{"compound": "Tl2BiSbS4", "space_group": "C2/m, monoclinic", "method": "PET-OMat-S (machine-learned potential)", "enthalpy of formation [eV/atom]": -0.37}
{"compound": "Mn2Al2PbGe", "space_group": "P4mm, tetragonal", "method": "MS2", "remark": "doubtful: it includes the strain energy of another functional's geometry", "enthalpy of formation [eV/atom]": 0.00}
{"compound": "Hf2SeSH4", "space_group": "P4/mmm, tetragonal", "method": "PET-MAD-S 1.6 (machine-learned potential)", "enthalpy of formation [eV/atom]": -0.40}
{"compound": "Mg4SSeTe2", "space_group": "P-42m, tetragonal", "method": "PBEsol+D3(BJ)", "remark": "doubtful: it includes the strain energy of another functional's geometry", "enthalpy of formation [eV/atom]": -1.01}
{"compound": "Sr3HfTi2O9", "space_group": "P4/mmm, tetragonal", "method": "PBE", "enthalpy of formation [eV/atom]": -3.16}
{"compound": "Cu2HgSiSe4", "space_group": "I-4", "method": "PET-OMat-S (machine-learned potential)", "enthalpy of formation [eV/atom]": -0.26}
{"compound": "MgZnGeSb2", "space_group": "P-6m2, hexagonal", "method": "r²SCAN", "enthalpy of formation [eV/atom]": 0.00}
{"compound": "Pb2Si2Ge3C", "space_group": "Fmm2, orthorhombic", "method": "rev-vdW-DF2", "remark": "doubtful: it includes the strain energy of another functional's geometry", "enthalpy of formation [eV/atom]": 0.43}
{"compound": "CoCu", "space_group": "Pm-3m, cubic", "method": "PBEsol", "enthalpy of formation [eV/atom]": 0.28}
{"compound": "Ca4CI4", "space_group": "I4/mmm, tetragonal", "method": "r²SCAN", "remark": "doubtful: it includes the strain energy of another functional's geometry", "enthalpy of formation [eV/atom]": -1.18}
{"compound": "Fe3CoB4", "space_group": "Pc, monoclinic", "method": "PBEsol", "enthalpy of formation [eV/atom]": -0.43}
{"compound": "Li2Nb4O11", "space_group": "C2/m", "method": "r²SCAN+rVV10", "enthalpy of formation [eV/atom]": -2.77}
{"compound": "AlBNSb", "space_group": "Pmm2", "method": "rev-vdW-DF2", "enthalpy of formation [eV/atom]": 0.02}
{"compound": "ZrNiSi4", "space_group": "P2/c", "method": "PBEsol", "enthalpy of formation [eV/atom]": -0.38}
{"compound": "NbW3Se6Te2", "space_group": "Pm, monoclinic", "method": "PBE", "remark": "doubtful: it includes the strain energy of another functional's geometry", "enthalpy of formation [eV/atom]": -0.45}
{"compound": "Ga3P2As", "space_group": "C222", "method": "MACE-MPA-0 (machine-learned potential)", "enthalpy of formation [eV/atom]": -0.40}
{"compound": "TiReS2Te2", "space_group": "P3m1", "method": "r²SCAN+D3(BJ)", "enthalpy of formation [eV/atom]": -0.59}
{"compound": "ordered InSe0.5S0.5", "space_group": "P-6m2, hexagonal", "method": "rev-vdW-DF2", "enthalpy of formation [eV/atom]": -0.53}
{"compound": "In2AlPSb2", "space_group": "P3m1, trigonal", "method": "PW91", "enthalpy of formation [eV/atom]": -0.17}
{"compound": "InI", "system": "isolated sheet", "method": "r²SCAN", "enthalpy of formation [eV/atom]": -0.59}
{"compound": "KSb2", "space_group": "Fd-3m, cubic", "method": "LAK", "remark": "doubtful", "enthalpy of formation [eV/atom]": -0.22}
{"compound": "Ti2MnRu", "space_group": "P4/mmm, tetragonal", "method": "r²SCAN", "remark": "doubtful: it includes the strain energy of another functional's geometry", "enthalpy of formation [eV/atom]": -0.49}
{"compound": "Pb2SnNbO6", "space_group": "P4/mmm, tetragonal", "method": "PBE", "remark": "doubtful: it includes the strain energy of another functional's geometry", "enthalpy of formation [eV/atom]": -1.53}
{"compound": "PrNiGe3", "space_group": "Cmmm, orthorhombic", "method": "PBE", "enthalpy of formation [eV/atom]": -0.59}
{"compound": "ordered GaP0.25As0.75", "space_group": "R3m, rhombohedral", "method": "PBEsol", "enthalpy of formation [eV/atom]": -0.33}
{"compound": "PbSi2CGe2", "space_group": "Imm2, orthorhombic", "method": "LDA", "enthalpy of formation [eV/atom]": 0.30}
{"compound": "ordered NiP0.5As0.5", "space_group": "Amm2, orthorhombic", "system": "Amm2-ordered, unlike-pair fraction 61%", "method": "MACE-MPA-0 (machine-learned potential)", "enthalpy of formation [eV/atom]": -0.32}
{"compound": "LiCuFeF6", "space_group": "P42nm, tetragonal", "method": "PBE+U", "enthalpy of formation [eV/atom]": -2.49}
{"compound": "NbCo6Ge6", "space_group": "P6/mmm", "method": "PBEsol", "enthalpy of formation [eV/atom]": -0.33}
{"compound": "TaTiSi2", "space_group": "Cmmm, orthorhombic", "method": "LDA", "enthalpy of formation [eV/atom]": -0.46}
{"compound": "FeNbS4", "space_group": "Pm", "method": "SevenNet-0 (machine-learned potential)", "remark": "doubtful: it includes the strain energy of another functional's geometry", "enthalpy of formation [eV/atom]": -0.63}
{"compound": "InGa2Sb2As", "space_group": "Cm, monoclinic", "method": "PBEsol", "enthalpy of formation [eV/atom]": -0.13}